Q: What does HISS give for the (010) surface of Ti4Mo (space group P21/m) (8.7 Å film)?
A: The workfunction is 4.2 eV.

Q: What does r²SCAN give for In7Mg2(0001) (space group P-31m) (21.9 Å thick film) (remark: doubtful: the k-mesh, or the interpolation on it, may be too coarse)?
A: The workfunction is 4.1 eV.